Computed values

- ligand-exchange equilibrium [ReO<sub>3</sub>(OH)(H<sub>2</sub>O)] + C<sub>6</sub>H<sub>8</sub>O<sub>7</sub> ⇌ [ReO<sub>2</sub>(C<sub>6</sub>H<sub>6</sub>O<sub>7</sub>)(OH)(H<sub>2</sub>O)] + H<sub>2</sub>O in water, ligand, in any protonation state: citrate: ωB97M-V/SMD//B3LYP-D4 with no outer waters (remark: not checked against measurements, and ωB97M-V/SMD's mean absolute error on binding constants is 9.3 log units) log10 equilibrium constant (25 °C) -1.9, ΔG° of reaction at 25 °C 11.1 kJ mol⁻¹
- aqueous equilibrium [As(C<sub>2</sub>O<sub>4</sub>)(OH)<sub>4</sub>]⁻ + C<sub>2</sub>H<sub>2</sub>O<sub>4</sub> ⇌ [As(C<sub>2</sub>O<sub>4</sub>)<sub>2</sub>(OH)<sub>2</sub>]⁻ + 2 H<sub>2</sub>O, ligand, in any protonation state: oxalate: ωB97M-V/SMD//B3LYP-D4 with 12 explicit outer waters (remark: not checked against measurements, and ωB97M-V/SMD's mean absolute error on binding constants is 2.5 log units) log10 equilibrium constant (25 °C) -0.9, ΔG° of reaction at 25 °C 5.2 kJ mol⁻¹
- solution equilibrium [Hf(OH)<sub>6</sub>]^2- + C<sub>2</sub>H<sub>4</sub>O<sub>3</sub> <=> [Hf(C<sub>2</sub>H<sub>2</sub>O<sub>3</sub>)(OH)<sub>4</sub>]^2- + 2 H<sub>2</sub>O with water as the solvent, ligand, in any protonation state: glycolate: ωB97M-V/SMD//B3LYP-D4 with 12 explicit outer waters (remark: not checked against measurements, and ωB97M-V/SMD's mean absolute error on binding constants is 2.5 log units; a structure keeps a stray imaginary mode) log10 equilibrium constant (25 °C) 11.1, ΔG° of reaction at 25 °C -63.1 kJ mol⁻¹
- solution-phase reaction [WO<sub>3</sub>(OH)]⁻ + C<sub>6</sub>H<sub>5</sub>NO<sub>2</sub> ⇌ [WO<sub>2</sub>(C<sub>6</sub>H<sub>4</sub>NO<sub>2</sub>)(OH)<sub>2</sub>]⁻ in water, ligand, in any protonation state: picolinate: LC-ωPBE-D3(BJ)/SMD//B3LYP-D4 with no outer waters (remark: not checked against measurements, and ωB97M-V/SMD's mean absolute error on binding constants is 9.3 log units) log10 equilibrium constant (25 °C) 4.8
- ligand-exchange equilibrium [NbO(C<sub>2</sub>H<sub>4</sub>NO<sub>2</sub>)(OH)<sub>2</sub>(H<sub>2</sub>O)] + C<sub>2</sub>H<sub>5</sub>NO<sub>2</sub> ⇌ [NbO(C<sub>2</sub>H<sub>4</sub>NO<sub>2</sub>)(C<sub>2</sub>H<sub>5</sub>NO<sub>2</sub>)(OH)<sub>2</sub>] + H<sub>2</sub>O in water, ligand, in any protonation state: glycinate: ωB97M-V/SMD//B3LYP-D4 with 12 explicit outer waters (remark: not checked against measurements, and ωB97M-V/SMD's mean absolute error on binding constants is 2.5 log units) log10 equilibrium constant (25 °C) 2.3, ΔG° of reaction at 25 °C -13.4 kJ mol⁻¹
- [WO(OH)3(H2O)2](aq) + C2H4O2(aq) = [WO(C2H3O2)(OH)2(H2O)2](aq) + H2O, ligand, in any protonation state: acetate: LC-ωPBE-D3(BJ)/SMD//B3LYP-D4 with no outer waters (remark: not checked against measurements, and ωB97M-V/SMD's mean absolute error on binding constants is 9.3 log units) log10 equilibrium constant (25 °C) 3.3
- complexation reaction [ReO<sub>3</sub>(OH)(H<sub>2</sub>O)] + H<sub>3</sub>PO<sub>4</sub> → [ReO<sub>3</sub>(H<sub>2</sub>PO<sub>4</sub>)(H<sub>2</sub>O)<sub>2</sub>] in water, ligand, in any protonation state: phosphate: ωB97M-V/SMD//B3LYP-D4 with 12 explicit outer waters plus a DLPNO-CCSD(T) correction found without them (remark: not checked against measurements, and ωB97M-V/SMD's mean absolute error on binding constants is 2.5 log units; a species may have a lower form) log10 equilibrium constant (25 °C) 1.8
- solution equilibrium [Sn(OH)<sub>6</sub>]^2- + C<sub>6</sub>H<sub>8</sub>O<sub>7</sub> <=> [Sn(C<sub>6</sub>H<sub>5</sub>O<sub>7</sub>)(OH)<sub>3</sub>]^2- + 3 H<sub>2</sub>O with water as the solvent, ligand, in any protonation state: citrate: r2SCAN-D4/SMD//B3LYP-D4 with no outer waters (remark: not checked against measurements, and ωB97M-V/SMD's mean absolute error on binding constants is 9.3 log units) log10 equilibrium constant (25 °C) 25.8
- reaction [WO<sub>4</sub>]²⁻ + C<sub>7</sub>H<sub>6</sub>O<sub>3</sub> ⇌ [WO<sub>2</sub>(C<sub>7</sub>H<sub>4</sub>O<sub>3</sub>)(OH)<sub>2</sub>]²⁻ in aqueous solution, ligand, in any protonation state: salicylate: r2SCAN-D4/SMD//B3LYP-D4 with no outer waters (remark: not checked against measurements, and ωB97M-V/SMD's mean absolute error on binding constants is 9.3 log units) log10 equilibrium constant (25 °C) 4.2
- ligand-exchange equilibrium [Ru(OH)<sub>4</sub>(H<sub>2</sub>O)<sub>2</sub>] + H<sub>3</sub>PO<sub>4</sub> ⇌ [Ru(H<sub>2</sub>PO<sub>4</sub>)(OH)<sub>3</sub>(H<sub>2</sub>O)<sub>2</sub>] + H<sub>2</sub>O in water, ligand, in any protonation state: phosphate: LC-ωPBE-D3(BJ)/SMD//B3LYP-D4 with no outer waters (remark: not checked against measurements, and ωB97M-V/SMD's mean absolute error on binding constants is 9.3 log units) log10 equilibrium constant (25 °C) 9.3
- the aqueous equilibrium [VO(OH)3] + C4H6O6 ⇌ [VO(C4H4O6)(OH)(H2O)2], ligand, in any protonation state: L-tartrate: r2SCAN-D4/SMD//B3LYP-D4 with no outer waters (remark: not checked against measurements, and ωB97M-V/SMD's mean absolute error on binding constants is 9.3 log units) log10 equilibrium constant (25 °C) 0.0
- substitution step from [TaOF<sub>2</sub>(OH)<sub>2</sub>(H<sub>2</sub>O)]⁻ to [TaOF<sub>3</sub>(OH)(H<sub>2</sub>O)]⁻ in water (HF consumed, H<sub>2</sub>O released): ωB97M-V/SMD//B3LYP-D4 with 12 explicit outer waters plus a DLPNO-CCSD(T) correction found without them (remark: not checked against measurements, and ωB97M-V/SMD's mean absolute error on binding constants is 2.5 log units) log10 equilibrium constant (25 °C) 6.4
- reaction of [Zr(OH)<sub>2</sub>(H<sub>2</sub>O)<sub>6</sub>]²⁺ with C<sub>2</sub>H<sub>5</sub>NO<sub>2</sub> in water to give [Zr(C<sub>2</sub>H<sub>4</sub>NO<sub>2</sub>)(OH)(H<sub>2</sub>O)<sub>4</sub>]²⁺ and 3 H<sub>2</sub>O, ligand, in any protonation state: acetohydroxamate: r2SCAN-D4/SMD//B3LYP-D4 with 12 explicit outer waters (remark: not checked against measurements, and ωB97M-V/SMD's mean absolute error on binding constants is 2.5 log units) log10 equilibrium constant (25 °C) 8.2
- the aqueous equilibrium [Ge(C3H2O4)(OH)3(H2O)]⁻ + C3H4O4 ⇌ [Ge(C3H2O4)2(OH)(H2O)]⁻ + 2 H2O, ligand, in any protonation state: malonate: ωB97M-V/SMD//B3LYP-D4 with no outer waters (remark: not checked against measurements, and ωB97M-V/SMD's mean absolute error on binding constants is 9.3 log units) log10 equilibrium constant (25 °C) 5.9, ΔG° of reaction at 25 °C -33.8 kJ mol⁻¹
- complexation equilibrium [Hf(H<sub>3</sub>SiO<sub>4</sub>)(OH)(H<sub>2</sub>O)<sub>5</sub>]²⁺ + H<sub>4</sub>SiO<sub>4</sub> ⇄ [Hf(H<sub>3</sub>SiO<sub>4</sub>)<sub>2</sub>(H<sub>2</sub>O)<sub>6</sub>]²⁺ in water, ligand, in any protonation state: silicate: PBE0-D3(BJ)/SMD//B3LYP-D4 with no outer waters (remark: not checked against measurements, and ωB97M-V/SMD's mean absolute error on binding constants is 9.3 log units) log10 equilibrium constant (25 °C) 0.1
- reaction [Zr(OH)<sub>4</sub>(H<sub>2</sub>O)<sub>2</sub>] + C<sub>5</sub>H<sub>2</sub>F<sub>6</sub>O<sub>2</sub> ⇌ [Zr(C<sub>5</sub>HF<sub>6</sub>O<sub>2</sub>)(OH)<sub>3</sub>(H<sub>2</sub>O)] + 2 H<sub>2</sub>O in aqueous solution, ligand, in any protonation state: hexafluoroacetylacetonate: ωB97M-V/C-PCM//B3LYP-D4 with no outer waters (remark: not checked against measurements, and ωB97M-V/SMD's mean absolute error on binding constants is 9.3 log units) log10 equilibrium constant (25 °C) 10.4